Computed values

DFT (r2SCAN) predicts that the Mössbauer signal from 121Sb nuclei in hexagonal ordered SrCuSb0.5P0.5 [P-6m2] has an isomer shift (IS) at the Sb site relative to InSb of 2.13 mm/s, an e²qQ for Sb of -1.01 mm/s, an electric field gradient V_zz at Sb of 2.31 ×10²¹ V/m² and a η of the EFG at Sb of 0.00.

DFT (r2SCAN) gives the 121Sb Mössbauer spectrum of Ti4CoSb2 [I4/mcm] an isomer shift (IS) at the Sb site relative to InSb of 1.11 mm/s, an e²qQ for Sb of -2.70 mm/s, an electric field gradient V_zz at Sb of 6.16 ×10²¹ V/m² and a η of the EFG at Sb of 0.35.

r2SCAN+rVV10 gives the Mössbauer signal from 121Sb nuclei in monoclinic Ba3SbAs [P2_1/c] an isomer shift (IS) at the Sb site relative to InSb of 1.13 mm/s, an e²qQ for Sb of 1.51 mm/s, an electric field gradient V_zz at Sb of -3.44 ×10²¹ V/m² and a η of the EFG at Sb of 0.64.

r2SCAN+rVV10 gives the 121Sb Mössbauer spectrum of Ag2SbSe2S [Cmc21] an isomer shift (IS) at the Sb site relative to InSb of -4.23 mm/s, an e²qQ for Sb of 7.60 mm/s, an electric field gradient V_zz at Sb of -17.3 ×10²¹ V/m² and a η of the EFG at Sb of 0.15.

r2SCAN+rVV10 predicts that the Mössbauer signal from 121Sb nuclei in monoclinic Au3Sb2F18 [P2_1/c] has an isomer shift (IS) at the Sb site relative to InSb of 9.66 mm/s, an e²qQ for Sb of -5.24 mm/s, an electric field gradient V_zz at Sb of 12.0 ×10²¹ V/m² and a η of the EFG at Sb of 0.20.

DFT (r2SCAN) gives the 121Sb Mössbauer spectrum of Au4SnSb3 [Pm-3m] an isomer shift (IS) at the Sb site relative to InSb of -1.93 mm/s and an e²qQ for Sb of 1.25 mm/s.

DFT (r2SCAN) predicts that the Mössbauer signal from 121Sb nuclei in orthorhombic ordered CoSb0.5As0.5 [Pmmn] has an isomer shift (IS) at the Sb site relative to InSb of 0.95 mm/s, an e²qQ for Sb of -5.53 mm/s, an electric field gradient V_zz at Sb of 12.6 ×10²¹ V/m² and a η of the EFG at Sb of 0.31.

r2SCAN+rVV10 gives the Mössbauer signal from 121Sb nuclei in tetragonal BiSr2Ba2SbO [I4mm] an isomer shift (IS) at the Sb site relative to InSb of 1.50 mm/s, an e²qQ for Sb of 0.24 mm/s, an electric field gradient V_zz at Sb of -0.56 ×10²¹ V/m² and a η of the EFG at Sb of 0.00.

r2SCAN+rVV10 gives the Mössbauer signal from 121Sb nuclei in tetragonal BiBa5SbO2 [P4/mmm] an isomer shift (IS) at the Sb site relative to InSb of 1.16 mm/s, an e²qQ for Sb of -2.49 mm/s, an electric field gradient V_zz at Sb of 5.69 ×10²¹ V/m² and a η of the EFG at Sb of 0.00.

DFT (r2SCAN) predicts that the 121Sb Mössbauer spectrum of Y5Ge2Sb [I4/mcm] has an isomer shift (IS) at the Sb site relative to InSb of 1.72 mm/s, an e²qQ for Sb of -0.66 mm/s, an electric field gradient V_zz at Sb of 1.50 ×10²¹ V/m² and a η of the EFG at Sb of 0.00.

DFT (r2SCAN) predicts that the Mössbauer signal from 121Sb nuclei in tetragonal ordered ScZrSb0.5As0.5 [I4mm] has an isomer shift (IS) at the Sb site relative to InSb of 2.13 mm/s, an e²qQ for Sb of -0.84 mm/s, an electric field gradient V_zz at Sb of 1.92 ×10²¹ V/m² and a η of the EFG at Sb of 0.00.

DFT (r2SCAN) gives the Mössbauer signal from 121Sb nuclei in tetragonal ZnPmSbO [P4/nmm] an isomer shift (IS) at the Sb site relative to InSb of 0.85 mm/s, an e²qQ for Sb of -2.16 mm/s, an electric field gradient V_zz at Sb of 4.92 ×10²¹ V/m² and a η of the EFG at Sb of 0.00.

r2SCAN+rVV10 predicts that the Mössbauer signal from 121Sb nuclei in tetragonal Sc2SbTe [P4/mmm] has an isomer shift (IS) at the Sb site relative to InSb of 1.55 mm/s.

DFT (r2SCAN) predicts that the Mössbauer signal from 121Sb nuclei in tetragonal AlNi5Sb [P4/mmm] has an isomer shift (IS) at the Sb site relative to InSb of 2.14 mm/s, an e²qQ for Sb of 3.03 mm/s, an electric field gradient V_zz at Sb of -6.92 ×10²¹ V/m² and a η of the EFG at Sb of 0.00.

DFT (r2SCAN) gives the 121Sb Mössbauer spectrum of TlBa4SbO8 [Cmmm] an isomer shift (IS) at the Sb site relative to InSb of 7.66 mm/s, an e²qQ for Sb of 0.05 mm/s, an electric field gradient V_zz at Sb of -0.118 ×10²¹ V/m² and a η of the EFG at Sb of 0.47.

DFT (r2SCAN) predicts that the Mössbauer signal from 121Sb nuclei in cubic Cu3Nd3Sb4 [I-43d] has an isomer shift (IS) at the Sb site relative to InSb of 1.07 mm/s, an e²qQ for Sb of 7.77 mm/s, an electric field gradient V_zz at Sb of -17.7 ×10²¹ V/m² and a η of the EFG at Sb of 0.00.